Simulation summary

| formula | case | functional | remark | result |
|---|---|---|---|---|
| Si₃N₄ (amorphous, surface NH₂: 4.3 nm⁻², surface NH: 4.3 nm⁻²) | etch step (*N)3Si(OH) + H2O(g) → (*N)2Si(OH)2 + *NH (H2O breaking the Si-N back bond), at the Si atom initially bonded to one O (1.65 Å) and three N (1.73, 1.78, 1.79 Å), 1.79 Å bond cleaved, 1.16 nm² surface cell | r²SCAN+rVV10 | its edge-sharing tetrahedra may be unusually reactive; one patch of a glass that a learned potential made; one site of one small amorphous model; the surface is metastable, as it has a lower form | zero-point term in the energy of reaction, referenced to the separated reactants 0.14 eV |
| amorphous SiO₂ with a surface OH density of 4.1 nm⁻² | reaction O-H* + Zr(NMe2)4 → O-Zr(NMe2)3* + HNMe2 (first ligand exchange), periodic cell with a 1.45 nm² cross section | HSE06-D3(BJ)//r²SCAN+rVV10 with a ωB97M-V cluster correction | r2SCAN+rVV10 missed its lab check on barriers; a higher saddle may lie on the way; a lower path may exist; one patch of a glass that a learned potential made; other bonds change too; the saddle covers only a later part of the step | ΔE‡ from the start of the reaction path 0.17 eV; saddle-point energy relative to the reactant asymptote -2.50 eV; overall kinetic barrier (largest E_later − E_earlier over all pairs of states, counting desorption) 0.91 eV |